r2SCAN+rVV10 predicts that the etch step HF(g) → F (on 2 Cu) + H (on 3 Cu) (HF breaking its H-F bond) on bare Cu(110) (1.08 nm² cell) has a F-H distance at the transition state (a bond that the reaction breaks) of 1.28 Å and a lower bound on the transition state's imaginary frequency of 1230 cm-1.
PBE0-D3(BJ)//ωB97X-D3(BJ) gives the gas-phase dissociative ionization e⁻ + Ti(NH2)3 → Ti(NH2)2 + NH2⁺ + 2 e⁻ (remark: not checked against measurements) a thermochemical threshold energy at 0 K of 15.08 eV.